{"compound": "GaN(0001), with three Cl for every four top Ga atoms", "system": "etch step *GaCl + *N + HF(g) + H2O(g) → *GaCl-F + *N-H + H2O(g) (HF splitting its H-F bond over GaCl and N, with H2O as the proton's relay), N site, starting N-Ga bonds (Å): 1.93, 1.94, 1.95, 1.98, cell 1.05 nm²", "method": "HSE06-D3(BJ)//r2SCAN+rVV10", "remark": "not checked against measurements; a higher saddle may lie on the way; other bonds change too; the polar slab has an unscreened field; the product isn't quite the equation's; the saddle covers only a later part of the step; the saddle covers only part of the step", "reverse barrier from the adsorbed products [eV]": 0.88}
{"compound": "reaction Al(acac)* → Al* + acac* on Al-terminated RuAl(100)", "system": "acac: acetylacetonate", "method": "harmonic transition-state theory on RPBE//rev-vdW-DF2", "log10 of the forward rate coefficient in s⁻¹ at 200 °C": 5.4, "log10 of the forward rate coefficient in s⁻¹ at 300 °C": 7.0, "log10 of the forward rate coefficient in s⁻¹ at 400 °C": 8.1, "log10(k_rev/s⁻¹) at 300 °C, per site at unit coverages": 12.1}
{"compound": "β-Si3N4(0001) covered with NH2 (6.0 nm⁻²) and NH (6.0 nm⁻²)", "system": "band of the symmetric N-H stretch of NH2 bonded to Mo (one mode per cell) at the reacting site after the step N-MoF5* + NH3 → N-MoF4(NH2)* + HF (earlier: MoF6 binds at N-H and loses F as HF; one surface proton had also moved), computational cell 1.5 nm² in area", "method": "r2SCAN+rVV10", "remark": "the product may have lower forms", "bond length averaged over the stretching bonds [angstrom]": 1.012, "Cartesian IFC between the bonded atoms in the bond direction [eV/Å²]": 42.3}
{"compound": "isolated neutral B–Cs atom pair", "system": "most stable electronic state found within the spin-unrestricted approach", "method": "scalar-relativistic CCSD(T)", "remark": "the basis may hold a barely bound electron too tightly; unlike r2SCAN's", "net number of unpaired spins at a separation of 0.15 Å": 2}
{"compound": "gas-phase reaction WCl5 + Si(NH2)4 → W(NH2)Cl4 + SiCl(NH2)3", "system": "second reactant: a molecular model of an amino group; surface modeled: silicon nitride", "method": "transition-state theory with Eckart tunneling on PBE0-D3(BJ)//ωB97X-D3(BJ)", "remark": "not checked against measurements; another of the model's groups binds in the highest saddle, which may lie too low; overstated, as the saddle lies below the reactants; strong spin-orbit coupling is left out", "log10 k at 100 °C (high-pressure limit, k in cm³ molecule⁻¹ s⁻¹)": -13.4, "log10 k at 200 °C (high-pressure limit, k in cm³ molecule⁻¹ s⁻¹)": -14.1, "log10 k at 300 °C (high-pressure limit, k in cm³ molecule⁻¹ s⁻¹)": -14.5, "log10 k at 400 °C (high-pressure limit, k in cm³ molecule⁻¹ s⁻¹)": -14.8}
{"compound": "gaseous MgCl(OH)", "system": "name: chloro(hydroxo)magnesium", "method": "ωB97M-V//ωB97X-D3(BJ)", "cation relaxation energy (E_relaxed − E_neutral geometry) [eV]": -0.48, "anion relaxation energy (E_relaxed − E_neutral geometry) [eV]": -0.44}
{"compound": "bare m-HfO2(-111) surface", "system": "F atom (in F5Mo; bonded to Mo, and to 2 Hf of the surface) of the adsorbed product of the step MoF6 → MoF5* + F*, adsorption density 0.76 nm⁻²", "method": "HSE06 ΔSCF on r2SCAN+rVV10 geometries", "remark": "not checked against measurements; the product may have lower forms", "F 1s BE shift (reference: F attached to Mo in MoF6 vapor) [eV]": -3.06}
{"compound": "TiAl", "space_group": "P4/mmm", "system": "P trapped at a vacancy of Al", "method": "r2SCAN+rVV10 on rescaled r2SCAN geometries", "remark": "not checked against measurements; run without spin, though r2SCAN would give the crystal moments", "common logarithm of the vacancy content per matrix atom that puts half of the P in P–vacancy complexes at 100 °C": -64.1, "common logarithm of the vacancy content per matrix atom that puts half of the P in P–vacancy complexes at 400 °C": -36.2, "common logarithm of the vacancy content per matrix atom that puts half of the P in P–vacancy complexes at 800 °C": -23.2}